DFT results

When L10 FePt (#123) is calculated with SCAN+rVV10, the computed band gap is 0.0 eV.